Task: estimate the r2SCAN+rVV10 result for triclinic C10H10Cl2N2 (space group P-1).
Answer: elastic tensor component C11 17.7 GPa, elastic tensor component C12 6.6 GPa, elastic tensor component C13 9.3 GPa, elastic tensor component C22 34.6 GPa, elastic tensor component C23 4.2 GPa and elastic tensor component C33 16.1 GPa

Q: What does r²SCAN give for monoclinic Co2Fe5 (space group C2/m)?
A: The elastic tensor component C11 is 335 GPa, the elastic tensor component C12 is 128 GPa, the elastic tensor component C13 is 117 GPa, the elastic tensor component C22 is 341 GPa, the elastic tensor component C23 is 114 GPa and the elastic tensor component C33 is 348 GPa.